{"compound": "clean Cu(111) vs. amorphous Al2O3 with 7.2 OH/nm²", "system": "initial uptake of trichloro(cyclopentadienyl)hafnium with no inhibitor, precursor at 10 Pa", "method": "transition-state theory on rev-vdW-DF2//r2SCAN+rVV10 (no better than guessing on published processes)", "remark": "this method missed its lab check on sticking probabilities; first steps on ideal surfaces, not a film's selectivity; one patch of a glass that a learned potential made; the limits are for a further step that takes 1 s or no time; the slab has a lower form; this approach missed its lab check on selectivity; uptake on Al2O3 may be too high", "lower limit of log10 of the uptake rate on Cu(111) over that on Al2O3 (150 °C)": -9.6, "lower limit of log10 of the uptake rate on Cu(111) over that on Al2O3 (250 °C)": -11.2, "lower limit of log10 of the uptake rate on Cu(111) over that on Al2O3 (350 °C)": -12.1, "upper limit of log10 of the uptake rate on Cu(111) over that on Al2O3 (150 °C)": -0.1, "upper limit of log10 of the uptake rate on Cu(111) over that on Al2O3 (250 °C)": -0.6, "upper limit of log10 of the uptake rate on Cu(111) over that on Al2O3 (350 °C)": -1.2}